Within HSE06, F on O's site next to Y on Zr's site in ZrSiO4 (I41/amd) (charge +1, spin 1/2, about C1 symmetry, nucleus: Si with 4 O at 1.62 to 1.66 Å, 3.03 Å from the atom with the most spin) is found to have a net spin on the atom (in its Voronoi cell) of -0.004 electrons, a net s spin on the atom (in its PAW sphere) of -0.001 electrons and a net p spin on the atom (in its PAW sphere) of -0.003 electrons. HI adsorbed on Si-terminated NbSi2(10-12) precovered with 7.8 F per nm² (surface cell area 1.53 nm²) was studied in rev-vdW-DF2 (remark: the surface itself rearranges; the layer rearranges into a lower form than its reference), where its net Bader charge on the adsorbate equals 0.18 e, its work function change on adsorption equals -0.37 eV and its highest harmonic wavenumber of the adsorbate equals 2151 cm-1. Within RPBE//rev-vdW-DF2, AlH2(dmap) adsorbed on Al-terminated NiAl(100) (dmap: 1-dimethylamino-2-propoxide) (remark: the same calculation in rev-vdW-DF2 missed its lab check) is found to have an adsorption energy (negative if bound) of -2.02 eV and a formation energy (against Al(s), CH4(g), H2O(g), NH3(g) and H2(g)) of 3.07 eV. Within r²SCAN, the Ca–vacancy complex (CaGa–VGa) in beta-gallium sesquioxide (C2/m) (Ga sites: CN = 4 to O, d_avg = 1.84 Å, and CN = 6 to O, d_avg = 2.00 Å, M = 2 μB (q = 0), 1 μB (q = -1)) (remark: the same atoms are lower as another defect; the spin is unsure; such values missed their lab check) is found to have a relaxation energy (charge 0, from the geometry of charge -1) of 0.73 eV, a Huang Rhys factor (charge 0, from the geometry of charge -1) of 19, an effective phonon energy (charge 0, along the 0/-1 configuration coordinate) of 28 meV, a relaxation energy (charge -1, from the geometry of charge 0) of 1.04 eV, a Huang Rhys factor (charge -1, from the geometry of charge 0) of 26 and an effective phonon energy (charge -1, along the 0/-1 configuration coordinate) of 33 meV. hexagonal 2H-MoSe2 (P63/mmc) with Mo sites 4.17% occupied by Sn (6.7×10²⁰ dopants/cm³) (bulk layered structure, periodically repeated neutral impurities, r2SCAN+rVV10 lattice of the pure host, spin-orbit coupling not included) was studied in LAK on r2SCAN+rVV10 geometries (remark: not checked against measurements; the valence band edge is ill-defined), where its shift on doping of the lowest level into which the valence band edge splits (minority spin) equals -0.227 eV, its spectral weight of the lowest level into which the valence band edge splits (minority spin) equals 43 %, its shift on doping of the second-lowest level into which the valence band edge splits (minority spin) equals 0.040 eV and its spectral weight of the second-lowest level into which the valence band edge splits (minority spin) equals 45 %. An O atom (bonded to 3 In at 2.08 to 2.26 Å) in amorphous In-Ga mixed oxide with a molar In-to-Ga ratio of 3:1 (defect-free, melt-quenched sample 8) was studied in r2SCAN with semicore states (remark: such values missed their lab check; a learned potential made the glass), where its quadrupole coupling C_Q of ¹⁷O equals 4.53 MHz. Within r2SCAN with semicore states, an O atom (bonded to 1 In and 2 Ga at 1.85 to 2.09 Å) in amorphous In-Ga mixed oxide with a molar In-to-Ga ratio of 1:2 (defect-free, melt-quenched sample 7) (remark: such values missed their lab check; a learned potential made the glass) is found to have a quadrupole coupling C_Q of ¹⁷O of 6.14 MHz. Within RPBE//rev-vdW-DF2, atomic C adsorbed on Al/Co-terminated CoAl(110) precovered with 6.6 CO per nm² (0.91 nm² cell) (remark: the same calculation in rev-vdW-DF2 missed its lab check on clean surfaces; the layer rearranges into a higher form than its reference, and a lower one may exist) is found to have a formation energy (against CH4(g) and H2(g)) of 2.63 eV and a change in adsorption energy from the clean surface (positive if weaker) of 0.68 eV. The reaction O-H* + Sn(OtBu)4 → O-Sn(OtBu)3* + tBuOH (first ligand exchange) on hydroxylated rutile-phase SnO2(110) bearing 4.7 terminal and 4.7 bridging OH groups per nm² (1.29 nm² surface cell) was studied in RPBE//r2SCAN+rVV10 (remark: not checked against measurements; sensitive to the slab's thickness), where its reaction energy (from the separated reactants to the separated products) equals 0.73 eV, its reaction energy (from the separated reactants to the separated products, at the best site found) equals 0.58 eV, its reaction energy (from the separated reactants to the adsorbed products, before desorption) equals 1.82 eV and its desorption energy of the gaseous product equals -1.08 eV. Within PBEsol, the band of the O-H stretch of weakly hydrogen-bonded OH bonded to Hf and Si (mixed with the O-H stretch of hydrogen-bonded OH bonded to Si; one mode per cell) at the reacting site after the step O-HfCl3* + glycol → O-HfCl2(OCH2CH2OH)* + HCl (earlier: HfCl4 binds at O-H and loses Cl as HCl) on SiO2(101) (α-cristobalite, 4.9 single silanols/nm²) (cell area 1.6 nm²) (remark: such values missed their lab check in r2SCAN+rVV10; another conformer than in r2SCAN+rVV10; the product may have lower forms) is found to have a harmonic wavenumber of 3583 cm-1. An added F atom (bonded to 2 Ga at 1.92 to 1.94 Å with an angle of 141°; 2.2 Å into the GaN from the interface at the Ga face (0001) of GaN) at an N vacancy with added F (charge 0; 2.2 Å into the GaN from the interface at the Ga face (0001) of GaN) in a stack of pseudomorphic Al0.25Ga0.75N on GaN(0001) was studied in PBEsol ΔSCF on HSE06 geometries (remark: atoms' shifts narrowly missed their lab check; one small model of the interface; the alloy is an ordered stand-in), where its core-level F 1s binding energy (from the valence band maximum of GaN, calibrated to one measured line) equals 684.19 eV. The ligand transfer F* + BCl3 → Cl* + BFCl2, which hands Cl to a top Hf atom (originally bonded to 6 F) on amorphous HfOF2 (1.39 nm² cell) was studied in transition-state theory on rev-vdW-DF2//r2SCAN+rVV10 (remark: r2SCAN+rVV10 missed its lab check on barriers; a lower path may exist; one site of one small amorphous model; the barrier may be largely the molecule's release from another site), where its log10 of the rate of crossing the barrier in s⁻¹ (from the gas at 1 Torr, per free site, 150 °C) equals 0.3, its log10 of the rate of crossing the barrier in s⁻¹ (from the gas at 1 Torr, per free site, 250 °C) equals 0.5, its log10 of the rate of crossing the barrier in s⁻¹ (from the gas at 1 Torr, per free site, 350 °C) equals 0.6, its log10 of the rate constant of crossing the barrier in s⁻¹ (from the adsorbed state, 150 °C) equals 7.8, its log10 of the rate constant of crossing the barrier in s⁻¹ (from the adsorbed state, 250 °C) equals 8.8 and its log10 of the rate constant of crossing the barrier in s⁻¹ (from the adsorbed state, 350 °C) equals 9.4. Within r²SCAN, an O atom (bonded to 2 In and 2 Zn; 2.47 Å from the defect) at interstitial H (charge -1; as H on metal; nearest metals In at 1.8 Å, Zn at 2.2 Å, Zn at 2.5 Å, In at 2.7 Å and In at 3.0 Å) in amorphous In-Zn mixed oxide with a molar In-to-Zn ratio of 2:1 (remark: not checked against measurements; a learned potential made the glass; usually not the lowest form at this charge; includes a lasting rearrangement of the glass; without the cell's charged background, about 0.2 eV higher per unit of positive charge; with the core hole its sign may differ) is found to have an initial-state O 1s binding-energy shift (relative to its element's mean in the defect-free film) of -0.30 eV and an initial-state O 1s binding-energy shift (relative to the same atom without the defect) of -0.22 eV. A surface Rh atom (bonded to 9 Rh, and to N and Hf of the adsorbate; 0.3 Å above the adsorbate-free surface's top heavy atom; one of 2 alike) beside intact adsorbed HfCp(NMe2)3 on clean Rh(111) surface (adsorbate coverage of 1.01 per nm²) was studied in r2SCAN ΔSCF on r2SCAN+rVV10 geometries (remark: its lab check passed, but had no case like this; partly dissociated, with a bond stretched by over 18%), where its core-level Rh 3d5/2 binding energy (from the Fermi level, calibrated to one measured line) equals 307.16 eV, its core-level Rh 3d5/2 binding-energy shift (relative to the substrate's own line) equals -0.06 eV, its initial-state part of the Rh 3d5/2 shift (relative to the substrate's own line) equals -0.24 eV and its final-state (screening) part of the Rh 3d5/2 shift (relative to the substrate's own line) equals 0.18 eV. The S–Zn complex (SSi–ZnSi) in elemental silicon (energetically preferred configuration in each charge state) was studied in HSE06 (remark: a charge isn't stable at this strain), where its change in formation energy at +2% biaxial strain in the (001) plane in the most favourable orientation (charge +1, Fermi level at the valence band top) equals 41 meV. gaseous InCl(NMe2) (name: chloro(dimethylamido)indium) was studied in G0W0@ωB97X-D3(BJ)//ωB97X-D3(BJ) (remark: not checked against measurements), where its binding energy of occupied level 7 (counted from the highest, with levels of like energy grouped) equals 14.0 eV, its binding energy of occupied level 8 (counted from the highest, with levels of like energy grouped) equals 14.5 eV, its binding energy of occupied level 9 (counted from the highest, with levels of like energy grouped) equals 14.9 eV, its binding energy of occupied level 10 (counted from the highest, with levels of like energy grouped) equals 15.9 eV, its binding energy of occupied level 11 (counted from the highest, with levels of like energy grouped) equals 16.1 eV and its binding energy of occupied level 12 (counted from the highest, with levels of like energy grouped) equals 16.3 eV. Within optB86b-vdW on r2SCAN geometries, Sn migration by the vacancy mechanism in NiSi2 (Fm-3m) (on Si's site, paired with a vacancy of Si) (remark: not checked against measurements; an upper bound; activation energies built on it missed their lab check) is found to have a migration barrier (in all three dimensions) of 1.28 eV and a top of the highest hop in which the guest moves (above the lowest guest-vacancy pair) of 0.62 eV. An O atom (bonded to 1 Ga and 3 Zn; to 1 Ga and 2 Zn without the defect; 3.74 Å from the defect) at an O vacancy holding two H (charge +2; as one H on metal and a hydroxyl; the missing O was bonded to 4 Zn; nearest metals Zn at 1.8 Å, Zn at 1.9 Å, Zn at 2.1 Å, Zn at 2.4 Å and Zn at 3.4 Å) in amorphous Ga-Zn mixed oxide with a molar Ga-to-Zn ratio of 1:2 was studied in HSE06 on r2SCAN geometries (remark: such values missed their lab check; a learned potential made the glass), where its quadrupole coupling C_Q of ¹⁷O equals 3.82 MHz. The band of the antisymmetric deformation of CH3 bonded to N (12 modes per cell) at the reacting site after the step N-H* + Hf(NMe2)4 → N-Hf(NMe2)3* + HNMe2 on β-Si3N4(10-10) with surface densities of 4.5 nm⁻² for NH2 and 4.5 nm⁻² for NH (cell area 1.3 nm²) was studied in PBEsol (remark: not checked against measurements; the product may have lower forms), where its infrared intensity (per cell, field normal to the surface) equals 17 km/mol. An O atom (bonded to 1 Si at 1.60 Å and 1 Ga at 1.81 Å with an angle of 120°; 3.1 Å from the defect's centre; 1.0 Å into the amorphous SiO2 from the interface at the metal face (0001) of Al0.25Ga0.75N) at a Ga dangling bond (backed by three N) (charge -1; 0.2 Å into the Al0.25Ga0.75N from the interface at the metal face (0001) of Al0.25Ga0.75N) in a stack of Al0.25Ga0.75N with SiO2 films on its polar faces was studied in r2SCAN ΔSCF on HSE06 geometries (remark: atoms' shifts narrowly missed their lab check; one small model of the interface), where its core-level O 1s binding-energy shift (relative to the same atom without the defect) equals -0.57 eV. An O atom (bonded to 1 In and 2 Ga at 1.85 to 2.08 Å) in amorphous In-Ga oxide (In:Ga = 2:1) (defect-free, quenched sample 5) was studied in LAK on r2SCAN geometries (remark: such values missed their lab check; a learned potential made the glass), where its quadrupole coupling C_Q of ¹⁷O equals 4.15 MHz. An ordered monolayer of the alcohol C18H38O (R-OH → RO* + H*, R = octadecyl, H* on a surface anion) on clean (100) facet of MgO (2-molecule cell, 4.55 molecules/nm²) was studied in rev-vdW-DF2 (remark: this kind of calculation missed its lab check; such tilts were far too large; protons moved, so the layer isn't quite the equation's product), where its mean tilt of the tails from the surface normal equals 39 degrees. The reaction O-H* + TiCl4 → O-TiCl3* + HCl (first ligand exchange) on monoclinic HfO2(001) hydroxylated to 7.6 bridging OH/nm² (1.06 nm² supercell) was studied in r2SCAN+rVV10 (remark: this method missed its lab check on barriers; a lower path may exist), where its activation barrier (from the adsorbed state) equals 1.61 eV, its transition-state energy (relative to the separated reactants) equals -0.59 eV and its reverse barrier (from an intermediate) equals 1.53 eV. Within r2SCAN+rVV10, an O atom (in OS; bonded to S, and to Ti of the surface) of reacted SOCl2 (split into OS (on Ti) and 2 × Cl (on Ti)) on bare TiN(100) (coverage 0.86 per nm²) (remark: other products may be lower) is found to have a bond length O-S of 1.64 Å, a bond length O-Ti (to the surface) of 1.86 Å and a height above the adsorbate-free surface's top heavy atom of 1.9 Å.